First-principles data

| formula | space group | method | result |
|---|---|---|---|
| InB3O6 | Ibam | HSE06 hybrid DFT | calculated least direct gap 4.71 eV; calculated band gap with spin-orbit coupling 4.29 eV |
| ordered Cd0.5Zn0.5S | Cm | HSE06 hybrid DFT | calculated least direct gap 2.55 eV; calculated band gap with spin-orbit coupling 2.54 eV |
| TlMgUCl6 | P-31c | HSE06 hybrid DFT | calculated least direct gap 3.10 eV |
| Rb2YbMgSb2 | P-4m2 | r2SCAN+rVV10 | calculated least direct gap 0.34 eV; calculated band gap with spin-orbit coupling 0.11 eV |
| perovskite barium hafnium sulfide | - | HSE06 hybrid DFT | calculated least direct gap 2.06 eV; calculated band gap with spin-orbit coupling 1.96 eV; calculated least direct gap with spin-orbit coupling 1.96 eV |
| ordered Na0.5Li0.5CuI2 | I-42m | HSE06 hybrid DFT | calculated least direct gap 3.43 eV; calculated band gap with spin-orbit coupling 3.21 eV; calculated least direct gap with spin-orbit coupling 3.21 eV |
| Y2ScTe4 | C2/m | HSE06 hybrid DFT | calculated least direct gap 0.66 eV |
| K4AuO4 | I4/m | HSE06 hybrid DFT | calculated least direct gap 1.02 eV |
| rubidium tetrachloromanganate(II) | I4/mmm | HSE06 hybrid DFT | calculated least direct gap 5.62 eV |
| MnReF6 | R-3 | HSE06 hybrid DFT | calculated least direct gap 4.82 eV |
| ThB12H12 | Cc | HSE06 hybrid DFT | calculated least direct gap 1.06 eV; calculated band gap with spin-orbit coupling 0.89 eV |
| Li4PaSe4 | C2/m | HSE06 hybrid DFT | calculated least direct gap 2.59 eV |